First-principles data

A Zn atom (bonded to 4 O; 3.88 Å from the defect) at an O vacancy (charge 0; the missing O was bonded to 2 In and 2 Zn; nearest metals In at 1.7 Å, Zn at 1.7 Å, In at 2.4 Å, Zn at 2.7 Å and Zn at 3.1 Å) in amorphous phase of In-Ga-Zn-O with 5:1:6 cation stoichiometry was studied in r²SCAN (remark: such values missed their lab check; a learned potential made the glass), where its ⁶⁷Zn quadrupolar coupling constant C_Q equals 7.5 MHz and its η_Q equals 0.58.
A Zn atom (bonded to 4 O at 1.88 to 2.11 Å) in amorphous Ga-Zn oxide (Ga:Zn = 1:1) (defect-free, quenched sample 5) was studied in r²SCAN (remark: such values missed their lab check; a learned potential made the glass), where its ⁶⁷Zn quadrupolar coupling constant C_Q equals 22.1 MHz and its η_Q equals 0.75.
A Zn atom (bonded to 4 O; 3.46 Å from the defect) at interstitial H (charge +1; as a hydroxyl; nearest metals Zn at 2.5 Å, In at 2.6 Å, Zn at 2.6 Å, Zn at 2.6 Å and In at 3.0 Å) in In-Zn-O in the amorphous phase (In:Zn at. ratio 1:2) was studied in HSE06 on r²SCAN geometries (remark: such values missed their lab check; a learned potential made the glass; includes a lasting rearrangement of the glass), where its ⁶⁷Zn quadrupolar coupling constant C_Q equals -22.0 MHz.
A Zn atom (bonded to 5 O; 3.82 Å from the defect) at an O vacancy holding one H (charge -1; as H on metal; the missing O was bonded to 2 Ga and 1 Zn; nearest metals Ga at 1.5 Å, Ga at 1.6 Å, Zn at 2.0 Å, Ga at 3.5 Å and Zn at 3.5 Å) in amorphous phase of In-Ga-Zn-O with 1:3:2 cation stoichiometry was studied in r²SCAN (remark: such values missed their lab check; a learned potential made the glass; metals trap two of the electrons, and in HSE06 such forms are almost never as stable as charge +1), where its ⁶⁷Zn quadrupolar coupling constant C_Q equals -19.5 MHz and its η_Q equals 0.78.
A Zn atom (bonded to 4 O at 1.91 to 2.05 Å) in amorphous phase of In-Ga-Zn-O with 1:1:2 cation stoichiometry (pristine structure from quench run 8) was studied in HSE06 on r²SCAN geometries (remark: such values missed their lab check; a learned potential made the glass), where its ⁶⁷Zn quadrupolar coupling constant C_Q equals -22.8 MHz.
Within r²SCAN, a Zn atom (with a share of the trapped electrons; neighbours O at 1.85 and 2.10 Å; nearest metal Zn at 2.42 Å; 3.02 Å from the defect) at interstitial H (charge -1; as a hydroxyl; nearest metals Zn at 2.4 Å, Zn at 2.4 Å, In at 2.6 Å, Zn at 2.7 Å and In at 2.9 Å) in In-Zn-O in the amorphous phase (In:Zn at. ratio 1:5) (remark: such values missed their lab check; a learned potential made the glass; it may ionize in a larger cell; metals trap two of the electrons, and in HSE06 such forms are almost never as stable as charge +1; the sign means little, as η is near 1) is found to have a ⁶⁷Zn quadrupolar coupling constant C_Q of -41.7 MHz and a η_Q of 0.98.
Within r²SCAN, a Zn atom (bonded to 4 O; 3.67 Å from the defect) at interstitial H (charge -1; as H on metal; nearest metals Zn at 1.8 Å, Zn at 1.8 Å, Zn at 2.6 Å, Zn at 2.8 Å and Zn at 2.8 Å) in Ga-Zn-O in the amorphous phase (Ga:Zn at. ratio 1:5) (remark: such values missed their lab check; a learned potential made the glass; usually not the lowest form at this charge) is found to have a ⁶⁷Zn quadrupolar coupling constant C_Q of -18.5 MHz and a η_Q of 0.19.
Within LAK on r²SCAN geometries, a Zn atom (neighbours O at 1.92, 1.95 and 2.16 Å; H at 1.58 Å; nearest metal Ga at 2.84 Å; 1.58 Å from the defect) at an O vacancy holding one H (charge -1; as H on metal; the missing O was bonded to 2 Ga and 1 Zn; nearest metals Ga at 1.5 Å, Ga at 1.5 Å, Zn at 2.0 Å, Zn at 3.8 Å and In at 3.8 Å) in amorphous InGaZnO₄ (remark: such values missed their lab check; a learned potential made the glass; metals trap two of the electrons, and in HSE06 such forms are almost never as stable as charge +1) is found to have a ⁶⁷Zn quadrupolar coupling constant C_Q of 35.4 MHz and a η_Q of 0.41.
A Zn atom (bonded to 4 O at 1.92 to 2.06 Å) in Ga-Zn-O in the amorphous phase (Ga:Zn at. ratio 2:1) (pristine structure from quench run 7) was studied in r²SCAN (remark: such values missed their lab check; a learned potential made the glass), where its ⁶⁷Zn quadrupolar coupling constant C_Q equals 16.6 MHz and its η_Q equals 0.37.
Within LAK on r²SCAN geometries, a Zn atom (bonded to 5 O; 2.46 Å from the defect) at interstitial H (charge +1; as a hydroxyl; nearest metals Ga at 2.2 Å, Ga at 2.4 Å, Zn at 2.5 Å, In at 3.0 Å and In at 3.0 Å) in amorphous phase of In-Ga-Zn-O with 3:2:1 cation stoichiometry (remark: such values missed their lab check; a learned potential made the glass) is found to have a ⁶⁷Zn quadrupolar coupling constant C_Q of -11.2 MHz.
A Zn atom (neighbours O at 1.98, 2.00, 2.06 and 2.35 Å; H at 1.68 Å; nearest metal Zn at 2.65 Å; 1.68 Å from the defect) at interstitial H (charge -1; as H on metal; nearest metals Zn at 1.7 Å, In at 1.9 Å, Zn at 2.6 Å, In at 3.2 Å and In at 3.3 Å) in amorphous phase of In-Ga-Zn-O with 5:1:3 cation stoichiometry was studied in LAK on r²SCAN geometries (remark: such values missed their lab check; a learned potential made the glass; usually not the lowest form at this charge; includes a lasting rearrangement of the glass), where its ⁶⁷Zn quadrupolar coupling constant C_Q equals 17.9 MHz and its η_Q equals 0.70.
Within r²SCAN, a Zn atom (bonded to 4 O; 2.70 Å from the defect) at an O vacancy holding one H (charge +1; as H on metal; the missing O was bonded to 2 In and 2 Zn; nearest metals Zn at 1.9 Å, In at 2.2 Å, In at 2.3 Å, Zn at 2.7 Å and In at 3.8 Å) in In-Zn-O in the amorphous phase (In:Zn at. ratio 5:1) (remark: such values missed their lab check; a learned potential made the glass) is found to have a ⁶⁷Zn quadrupolar coupling constant C_Q of 35.5 MHz and a η_Q of 0.88.